Simulation summary

formula, functional, remark, distance to the nearest Ru atom (at the easiest hop's saddle) [Å], height above the clean surface's outermost atom (at the easiest hop's saddle) [Å], Bader charge (at the easiest hop's saddle) [e], magnitude of its Hirshfeld spin moment (at the easiest hop's saddle) [μB]
isolated Na adatom on Ru(0001), r2SCAN+rVV10, the program warned about an electronic state, 2.98, 2.64, 0.83, 0.00